At the PBEsol level, SnTe (Fm-3m) (same cell size and shape as GeTe) (remark: doubtful) shows a density of states N(E) averaged over approximately EF ± 0.2 eV of 0.121 states/eV per atom.